Simulation summary

a 2-atom Zn cluster on monolayer WS2, lowest form found, unreacted with the surface; rev-vdW-DF2 (remark: the same calculation in r2SCAN+rVV10 missed its lab check); E_b = [n E_adatom/slab − E_cluster/slab − (n − 1) E_slab]/n: 0.04 eV; reaction energy for cluster(N) → cluster(N−1) + isolated adatom, all adsorbed: 0.08 eV; excess energy per atom relative to the bulk metal: 0.92 eV; average energy per atom needed to remove all atoms of the cluster from the surface to vacuum as free atoms: 0.19 eV
clean MgO(100) surface with an adsorbed Bi_4 cluster, lowest-lying isomer found, unreacted with the support; r²SCAN+rVV10 (remark: this method missed its lab check); E_b = [n E_adatom/slab − E_cluster/slab − (n − 1) E_slab]/n: 1.76 eV; reaction energy for cluster(N) → cluster(N−1) + isolated adatom, all adsorbed: 2.76 eV; average energy per atom needed to remove all atoms of the cluster from the surface to vacuum as free atoms: 2.16 eV; binding energy relative to separate adsorbed clusters of 2 and 2 atoms (positive if bound): 2.84 eV
3-atom Mg cluster on clean TiSi2(001) in the C54 structure, lowest-lying isomer found, unreacted with the support; PBEsol (remark: the same calculation in r2SCAN+rVV10 missed its lab check; rests on an intact structure that is metastable against reacting with the surface; the thin slab distorts; the surface is metastable, as it has a lower form); E_b = [n E_adatom/slab − E_cluster/slab − (n − 1) E_slab]/n: 0.41 eV; reaction energy for cluster(N) → cluster(N−1) + isolated adatom, all adsorbed: 0.75 eV; excess energy per atom relative to the bulk metal: 0.13 eV; average energy per atom needed to remove all atoms of the cluster from the surface to vacuum as free atoms: 1.58 eV
4-atom platinum cluster on the bare (110) surface of rutile TiO2, lowest-lying isomer found, unreacted with the support; PBEsol (remark: the same calculation in r2SCAN+rVV10 missed its lab check; depends on the slab's thickness); E_b = [n E_adatom/slab − E_cluster/slab − (n − 1) E_slab]/n: 1.66 eV; reaction energy for cluster(N) → cluster(N−1) + isolated adatom, all adsorbed: 2.30 eV; excess energy per atom relative to the bulk metal: 2.04 eV; binding energy relative to separate adsorbed clusters of 2 and 2 atoms (positive if bound): 3.27 eV
Sb_5 on single-layer MoTe2, lowest-lying isomer found, unreacted with the support; r²SCAN+rVV10 (remark: this method missed its lab check); E_b = [n E_adatom/slab − E_cluster/slab − (n − 1) E_slab]/n: 1.88 eV; reaction energy for cluster(N) → cluster(N−1) + isolated adatom, all adsorbed: 1.36 eV; average energy per atom needed to remove all atoms of the cluster from the surface to vacuum as free atoms: 2.28 eV; binding energy relative to separate adsorbed clusters of 3 and 2 atoms (positive if bound): 2.30 eV
adsorbed In 4-mer on O-modified Mo(110) (2×1 adlayer, θ = 1/2, threefold-coordinated sites), lowest-lying isomer found, unreacted with the support; RPBE (remark: the same calculation in r2SCAN+rVV10 missed its lab check); E_b = [n E_adatom/slab − E_cluster/slab − (n − 1) E_slab]/n: -0.02 eV; reaction energy for cluster(N) → cluster(N−1) + isolated adatom, all adsorbed: -0.12 eV; average energy per atom needed to remove all atoms of the cluster from the surface to vacuum as free atoms: 2.02 eV; binding energy relative to separate adsorbed clusters of 2 and 2 atoms (positive if bound): -0.17 eV
Ag_4 on β-Si3N4(10-10) (4.5 NH2 nm⁻² and 4.5 NH nm⁻²), lowest-lying isomer found, unreacted with the support; PBEsol (remark: the same calculation in r2SCAN+rVV10 missed its lab check); E_b = [n E_adatom/slab − E_cluster/slab − (n − 1) E_slab]/n: 1.37 eV; excess energy per atom relative to the bulk metal: 1.18 eV; average energy per atom needed to remove all atoms of the cluster from the surface to vacuum as free atoms: 1.91 eV; binding energy relative to separate adsorbed clusters of 2 and 2 atoms (positive if bound): 0.64 eV
adsorbed Sn3 cluster on fully H-capped 4H-SiC(0001) (one Si–H bond per top-layer Si), lowest-lying isomer found, unreacted with the support; rev-vdW-DF2 (remark: the same calculation in r2SCAN+rVV10 missed its lab check); E_b = [n E_adatom/slab − E_cluster/slab − (n − 1) E_slab]/n: 1.51 eV; reaction energy for cluster(N) → cluster(N−1) + isolated adatom, all adsorbed: 2.54 eV
clean RuO2(110) surface with an adsorbed Zn_6 cluster, lowest-lying isomer found, unreacted with the support; PBEsol (remark: the same calculation in r2SCAN+rVV10 missed its lab check; the slab's magnetism may be an artefact); E_b = [n E_adatom/slab − E_cluster/slab − (n − 1) E_slab]/n: 0.43 eV; reaction energy for cluster(N) → cluster(N−1) + isolated adatom, all adsorbed: 0.33 eV; excess energy per atom relative to the bulk metal: -0.05 eV; average energy per atom needed to remove all atoms of the cluster from the surface to vacuum as free atoms: 1.63 eV; binding energy relative to separate adsorbed clusters of 4 and 2 atoms (positive if bound): -0.48 eV; binding energy relative to separate adsorbed clusters of 3 and 3 atoms (positive if bound): -0.15 eV
a 5-atom Fe cluster on Cu(111), lowest form found, unreacted with the surface; r²SCAN+rVV10 (remark: this method missed its lab check); E_b = [n E_adatom/slab − E_cluster/slab − (n − 1) E_slab]/n: 0.65 eV; reaction energy for cluster(N) → cluster(N−1) + isolated adatom, all adsorbed: 0.83 eV; excess energy per atom relative to the bulk metal: 1.22 eV; average energy per atom needed to remove all atoms of the cluster from the surface to vacuum as free atoms: 3.67 eV; binding energy relative to separate adsorbed clusters of 3 and 2 atoms (positive if bound): 1.40 eV
2-atom bismuth cluster adsorbed on θ-TaN(0001) whose next N sites are all filled by NH, lowest-lying isomer found, unreacted with the support; RPBE (remark: the same calculation in r2SCAN+rVV10 missed its lab check; the intact adatom is only metastable; an idealized termination); E_b = [n E_adatom/slab − E_cluster/slab − (n − 1) E_slab]/n: 1.19 eV; reaction energy for cluster(N) → cluster(N−1) + isolated adatom, all adsorbed: 2.38 eV
5-atom Rh cluster on CH3-terminated Si(111), with one CH3 per top-layer Si atom, lowest-lying isomer found, unreacted with the support; rev-vdW-DF2 (remark: the same calculation in r2SCAN+rVV10 missed its lab check; may include a change of the surface itself; an atom lies within the surface; the lowest form lies wholly beneath the top layer; a much lower form may have been missed; the flat form isn't level); E_b = [n E_adatom/slab − E_cluster/slab − (n − 1) E_slab]/n: 0.92 eV; reaction energy for cluster(N) → cluster(N−1) + isolated adatom, all adsorbed: 1.08 eV
clean InP(110) surface with an adsorbed Sb_4 cluster, lowest-lying isomer found, unreacted with the support; HSE06+D3(BJ)//r²SCAN+rVV10 (remark: the same calculation in r2SCAN+rVV10 missed its lab check); E_b = [n E_adatom/slab − E_cluster/slab − (n − 1) E_slab]/n: 0.87 eV; average energy per atom needed to remove all atoms of the cluster from the surface to vacuum as free atoms: 3.02 eV; binding energy relative to separate adsorbed clusters of 2 and 2 atoms (positive if bound): 1.95 eV
clean GaAs(110) surface with an adsorbed In_4 cluster, lowest-lying isomer found, unreacted with the support; PBEsol (remark: the same calculation in r2SCAN+rVV10 missed its lab check; the flat form isn't level); E_b = [n E_adatom/slab − E_cluster/slab − (n − 1) E_slab]/n: 0.32 eV; reaction energy for cluster(N) → cluster(N−1) + isolated adatom, all adsorbed: 0.49 eV; average energy per atom needed to remove all atoms of the cluster from the surface to vacuum as free atoms: 2.40 eV; binding energy relative to separate adsorbed clusters of 2 and 2 atoms (positive if bound): 0.54 eV
Ni_4 cluster on the hydroxylated (-111) surface of monoclinic HfO2 with 2.3 nm⁻² terminal OH and 2.3 nm⁻² bridging OH, lowest-lying isomer found, unreacted with the support; rev-vdW-DF2 (remark: the same calculation in r2SCAN+rVV10 missed its lab check); E_b = [n E_adatom/slab − E_cluster/slab − (n − 1) E_slab]/n: 0.24 eV; excess energy per atom relative to the bulk metal: 1.65 eV; binding energy relative to separate adsorbed clusters of 2 and 2 atoms (positive if bound): 1.93 eV
supported Rh2 cluster on SiO2(101) in the α-cristobalite phase (NH2 density 4.9 nm⁻²), lowest-lying isomer found, unreacted with the support; PBEsol (remark: the same calculation in r2SCAN+rVV10 missed its lab check; may include a change of the surface itself; an atom lies within the surface; the surface is metastable, as it has a lower form); E_b = [n E_adatom/slab − E_cluster/slab − (n − 1) E_slab]/n: 0.86 eV; reaction energy for cluster(N) → cluster(N−1) + isolated adatom, all adsorbed: 1.72 eV; excess energy per atom relative to the bulk metal: 2.83 eV; average energy per atom needed to remove all atoms of the cluster from the surface to vacuum as free atoms: 3.84 eV
a 3-atom Ti cluster on Pt(111), lowest form found, unreacted with the surface; PBEsol (remark: the same calculation in r2SCAN+rVV10 missed its lab check; rests on an intact structure that is metastable against reacting with the surface); E_b = [n E_adatom/slab − E_cluster/slab − (n − 1) E_slab]/n: -0.63 eV; excess energy per atom relative to the bulk metal: -0.91 eV; average energy per atom needed to remove all atoms of the cluster from the surface to vacuum as free atoms: 6.73 eV
clean TaC(100) surface with an adsorbed Ni_6 cluster, lowest-lying isomer found, unreacted with the support; r²SCAN+rVV10 (remark: this method missed its lab check); E_b = [n E_adatom/slab − E_cluster/slab − (n − 1) E_slab]/n: 0.80 eV; reaction energy for cluster(N) → cluster(N−1) + isolated adatom, all adsorbed: 0.90 eV; excess energy per atom relative to the bulk metal: 0.65 eV; average energy per atom needed to remove all atoms of the cluster from the surface to vacuum as free atoms: 4.20 eV; binding energy relative to separate adsorbed clusters of 4 and 2 atoms (positive if bound): 0.49 eV; binding energy relative to separate adsorbed clusters of 3 and 3 atoms (positive if bound): 0.74 eV
3-atom Bi nanocluster on a single-layer 1T-SnS2 nanosheet, lowest-lying isomer found, unreacted with the support; r²SCAN+rVV10 (remark: this method missed its lab check; the intact adatom is only metastable); E_b = [n E_adatom/slab − E_cluster/slab − (n − 1) E_slab]/n: 1.24 eV; reaction energy for cluster(N) → cluster(N−1) + isolated adatom, all adsorbed: 2.31 eV
clean TiN(100) surface with an adsorbed Mg_5 cluster, lowest-lying isomer found, unreacted with the support; PBEsol (remark: the same calculation in r2SCAN+rVV10 missed its lab check; a larger cell may hold a lower, longer shape; the flat form may be barely stable, or a saddle); E_b = [n E_adatom/slab − E_cluster/slab − (n − 1) E_slab]/n: 0.62 eV; reaction energy for cluster(N) → cluster(N−1) + isolated adatom, all adsorbed: 0.63 eV; excess energy per atom relative to the bulk metal: 0.38 eV; average energy per atom needed to remove all atoms of the cluster from the surface to vacuum as free atoms: 1.34 eV; binding energy relative to separate adsorbed clusters of 3 and 2 atoms (positive if bound): 1.19 eV
Sn_6 supported on non-terminated Ge(100) with a p(2×2) buckled-dimer structure, lowest-lying isomer found, unreacted with the support; rev-vdW-DF2 (remark: the same calculation in r2SCAN+rVV10 missed its lab check; a larger cell may hold a lower, longer shape; rests on an intact structure that is metastable against reacting with the surface; the flat form isn't level); E_b = [n E_adatom/slab − E_cluster/slab − (n − 1) E_slab]/n: 0.29 eV; reaction energy for cluster(N) → cluster(N−1) + isolated adatom, all adsorbed: 0.18 eV; binding energy relative to separate adsorbed clusters of 4 and 2 atoms (positive if bound): -0.13 eV; binding energy relative to separate adsorbed clusters of 3 and 3 atoms (positive if bound): -0.16 eV
2-atom Zn cluster on the Co(0001) surface, lowest-lying isomer found, unreacted with the support; r²SCAN+rVV10 (remark: this method missed its lab check); E_b = [n E_adatom/slab − E_cluster/slab − (n − 1) E_slab]/n: -0.01 eV; reaction energy for cluster(N) → cluster(N−1) + isolated adatom, all adsorbed: -0.02 eV; excess energy per atom relative to the bulk metal: -0.07 eV; average energy per atom needed to remove all atoms of the cluster from the surface to vacuum as free atoms: 1.76 eV
4-atom Sb cluster on bare CoSi2(111), ending in a Si-Co-Si trilayer, lowest-lying isomer found, unreacted with the support; r²SCAN+rVV10 (remark: this method missed its lab check); E_b = [n E_adatom/slab − E_cluster/slab − (n − 1) E_slab]/n: -0.25 eV; reaction energy for cluster(N) → cluster(N−1) + isolated adatom, all adsorbed: -0.50 eV; average energy per atom needed to remove all atoms of the cluster from the surface to vacuum as free atoms: 3.76 eV; binding energy relative to separate adsorbed clusters of 2 and 2 atoms (positive if bound): 0.06 eV
clean TiC(100) surface with an adsorbed Mn_5 cluster, lowest-lying isomer found, unreacted with the support; PBEsol (remark: the same calculation in r2SCAN+rVV10 missed its lab check); E_b = [n E_adatom/slab − E_cluster/slab − (n − 1) E_slab]/n: 1.05 eV; reaction energy for cluster(N) → cluster(N−1) + isolated adatom, all adsorbed: 1.00 eV; average energy per atom needed to remove all atoms of the cluster from the surface to vacuum as free atoms: 3.51 eV; binding energy relative to separate adsorbed clusters of 3 and 2 atoms (positive if bound): 2.13 eV